{"compound": "α-cristobalite SiO2(101) surface with 4.9 single silanol groups per nm²", "system": "band of the antisymmetric C-H stretch of CH3 bonded to N (the higher in wavenumber of 2 such; one mode per cell) at the reacting site after the step O-HfCl3* + MeNH2 → O-HfCl2(NHMe)* + HCl (earlier: HfCl4 binds at O-H and loses Cl as HCl), computational cell 1.6 nm² in area", "method": "rev-vdW-DF2", "remark": "the product may have lower forms", "average length of the stretching bonds [Å]": 1.099}